{"compound": "LiO(10-12) grown on Ge(100), lattice match 2", "method": "r2SCAN+rVV10", "separation work [J/m2]": 2.58, "smallest cross-interface atomic separation [angstrom]": 1.77, "potential step due to the interface dipole [eV]": -0.959}
{"compound": "PbS(110) on top of B2O3(01-11)", "method": "r2SCAN+rVV10 with HSE06 band edges", "valence-band offset (PbS minus B2O3) [eV]": 4.52, "conduction-band offset (PbS minus B2O3) [eV]": -3.55}